DFT results

GW (G0W0@PBE) gives LiAgTaNbO6 (space group R3) a calculated band gap of 3.7 eV.

MACE-MPA-0 (machine-learned potential) predicts that orthorhombic SnGeSi4O12 (space group C222, no. 21) (remark: doubtful: the cell and its end members may not have kept one structure) has an energy relative to the composition-weighted average of GeSi2O6 and SnSi2O6 in their C222 forms of 1.586 meV/atom.

DFT (PBE) predicts that Zn replacing Mg (12-fold site) in hexagonal Mg17La2 (space group P6_3/mmc, no. 194) (site fraction 1/34) has a D(E) averaged from about 0.4 eV below to about 0.4 eV above E_F of 0.462 states/eV per atom.

DFT (PBE) gives C replacing N in tetragonal zirconium mononitride (ZrN) (space group I4/mmm, no. 139) (25% C doping, -0.75% biaxial strain in the (001) plane) a D(E) averaged from about 0.4 eV below to about 0.4 eV above E_F of 0.281 states/eV per atom.

When undoped WO3 (phase not stated) is measured, the band gap is 2.8 eV (indirect, approximate). WC gives a neutral W vacancy in WO3 (space group P4/nmm) (32-atom cell) (remark: doubtful: the moment doesn't fit the electron count, so bands are partly filled on this k-mesh) a calculated largest eigenvalue gap in the neighborhood of the Fermi level of 0.613 eV and a calculated energy gap between occupied and unoccupied states of 0.000 eV.

DFT (PBEsol) predicts that a neutral H interstitial in GeS (space group R3m) (32-atom cell) has a largest displacement magnitude among host-lattice atoms of 0.581 Å.

SevenNet-l3i5 (machine-learned potential) gives triclinic NaLiSc4Au2O8 (space group P-1, no. 2) a bulk modulus B_0 of 106 GPa.

DFT (PBEsol) predicts that monoclinic La3YO6 (space group Pm, no. 6) has a La–neighbour distance averaged over the 7 closest atoms of 2.494 Å.

HSE03 gives monoclinic TiSi2O6 (space group C2, no. 5) a calculated largest eigenvalue gap in the neighborhood of the Fermi level of 5.546 eV and a calculated energy gap between occupied and unoccupied states of 5.546 eV.

DFT (PBE) gives the (11-20) surface plane of alpha-lithium metaaluminate (space group R-3m, no. 166) (d_slab = 4.2 Å) (remark: doubtful: it includes the strain energy of another functional's geometry) a specific surface energy of 2.1 J/m2.

DFT (PBE) gives cubic Cu5NiAl2 (space group Pn-3m, no. 224) (remark: doubtful) an energy relative to the composition-weighted average of Cu3Al and Ni3Al in their Fm-3m forms of -17.60 meV/atom.

DFT (PBEsol) predicts that a sheet of In5GaTe4Se2 has an IP of 5.5 eV.

non-SCC DFTB+LJ (tight binding) gives an isolated sheet of hexagonal boron nitride (BN) (space group P-6m2, no. 187) (4L) an average electron effective mass of 0.54 m_0.

WC gives S replacing N (next to 6 Zr) in trigonal ZrTiVN3 (space group P-3m1, no. 164) (with 16.7% sulfur) a D(E) averaged from about 0.4 eV below to about 0.4 eV above E_F of 0.650 states/eV per atom.

r²SCAN+rVV10 predicts that the neutral C vacancy in hexagonal MoCrC2 (space group P6_3/mmc, no. 194) (32-atom supercell) has a D(E) averaged from about 0.4 eV below to about 0.4 eV above E_F of 0.395 states/eV per atom.

GFN1-xTB (tight binding) predicts that AlGaP2 (space group P-4m2) has an average volume per atom of 22 Å^3/atom.

DFT-LDA predicts that rhombohedral SnBiSbTe4 (space group R3m, no. 160) (remark: doubtful: the gap is so narrow that the bands may be crossed or inverted) has a calculated band gap of 0.1 eV.

HSEsol gives the (11-20) surface plane of rhombohedral AlGaMgO4 (space group R3m, no. 160) (d_slab = 4.8 Å) an E_vac − E_CBM of 3.4 eV.

DFT (PBEsol) gives the neutral Cd vacancy (site 2 of 3) in trigonal Cd3HgS4 (space group P3m1, no. 156) (32-atom cell, chemical potentials of the pure elements) a formation energy of 3.9 eV.

DFT-LDA predicts that a (0001) thin film of elemental silver (Ag) (t ≈ 14 Å, outermost Ag atoms replaced with Rh) has a D(E) averaged from about 0.2 eV below to about 0.2 eV above E_F of 1.169 states/eV per atom and a spin polarization near E_F of -36.92 %.

DFT-LDA gives the (100) surface plane of orthorhombic CaAg (space group Cmcm, no. 63) (d_slab = 4.0 Å) an E_vac − E_F of 2.4 eV.

rigid-ion Morse (force field) gives monoclinic Sc2Ti2O7 (space group C2/m, no. 12) an average volume per atom of 13 Å^3/atom.

Experimentally, GeBi2Te4 (R-3m) has a formation enthalpy of -149.8 kJ/mol (298 K, EMF). r²SCAN+SOC gives rhombohedral GeBi2Te4 (space group R3m, no. 160) (remark: doubtful: it includes the strain energy of another functional's geometry) an enthalpy of formation of -0.1 eV per atom.

PBE+D3(BJ) predicts that Cl replacing S (site 1 of 3) in trigonal WMoS3Te (space group P3m1, no. 156) (site fraction 1/12) has a calculated energy gap between occupied and unoccupied states of 0.000 eV.

DFT (PBE) predicts that a neutral Ti-on-Ta antisite in cubic TiTaRe2 (space group Fm-3m, no. 225) (32-atom cell, chemical potentials of the pure elements) has a formation energy of 0.2 eV.

PBE0@PBE gives an isolated sheet of monoclinic PdTa2N3Br3 (space group Cm, no. 8) (1 ML) (remark: doubtful) an IP of 7.2 eV.

r2SCAN meta-GGA predicts that a sheet of NbS2 has an E_vac − E_F of 6.2 eV.

DFT (PBE) gives an isolated sheet of monoclinic HfVS4 (space group P2/m, no. 10) (1 ML) a D(E) averaged from about 0.2 eV below to about 0.2 eV above E_F of 0.465 states/eV per atom, a spin polarization near E_F of 89.80 % and a highest spin magnetic moment among all atomic sites of 1.000 μB.

DFT (PBEsol) gives Se substituting for Sb (site 2 of 2) in Ga2AsSb (space group R3m) (1 in 8) a D(E) averaged from about 0.4 eV below to about 0.4 eV above E_F of 0.103 states/eV per atom.

PET-MAD-S 1.6 (machine-learned potential) gives the (11-20) surface plane of rhombohedral InNbSi2 (space group R3m, no. 160) (d_slab = 3.4 Å) a specific surface energy of 0.9 J/m2.

DFT (PBE) gives the neutral Sn vacancy (site 1 of 6) in orthorhombic Sn3GeO8 (space group Pmm2, no. 25) (24-atom cell, chemical potentials of the pure elements) a formation energy of 10.9 eV.

Experiment gives bulk SiC (3C, F-43m) a smallest direct gap of 5.8 eV (X5v-X1c critical point transition, assigned with band calculation, reflectivity). HSE06@PBE gives the (110) surface plane of 3C-carborundum (7.7 Å slab, dangling bonds saturated with H) a calculated minimum direct energy gap of 3.150 eV.